Calculated properties

| Crystal | Space group | Method | Remark | Result |
|---|---|---|---|---|
| F2NbSe | P4/mmm, No. 123 | r²SCAN+rVV10 | - | largest site-resolved magnetic moment 0.51 μ_B; spontaneous magnetization 0.00 T; unsigned degree of spin polarisation at EF 0.00 %; energy of the lowest non-ferromagnetic order relative to the ferromagnetic state -17 meV per magnetic atom |
| Pb2ScOsO6 | R3 | r2SCAN | - | magnetic moment per atom 0.00 μ_B/atom |
| Cl2F6O | P2_12_12_1, No. 19 | r²SCAN+rVV10 | - | shear modulus 4 GPa; tensile modulus 11 GPa |
| AcNiO2 | P4/mmm, No. 123 | r2SCAN | - | mass density 9.27 g/cm^3; formation energy with respect to competing phases 161 meV/atom; atomization energy per atom 5.88 eV atom⁻¹; D(EF) 0.09 per eV per atom |
| Ba6Ni3O11 | Immm, No. 71 | r2SCAN | - | ΔEf -2.18 eV atom⁻¹ |
| LaCoC | P4/mmm | r2SCAN | - | mass density 6.50 g/cm^3; formation energy with respect to competing phases 70 meV/atom; atomization energy per atom 5.58 eV atom⁻¹; D(EF) 0.42 per eV per atom |
| N5Ta2V | Pbca, No. 61 | r2SCAN | - | mass density 8.22 g/cm^3; formation energy with respect to competing phases 102 meV/atom; atomization energy per atom 6.65 eV atom⁻¹ |
| B4GdV | P6/mmm, No. 191 | r2SCAN | the magnetic order is undecided | magnetic moment per atom 0.00 μ_B/atom |